{"compound": "Cs2KCoF6", "space_group": "Fm-3m", "method": "r2SCAN+rVV10", "crystallographic density D_x [g/cm³]": 4.66, "E_coh [eV/atom]": 4.12}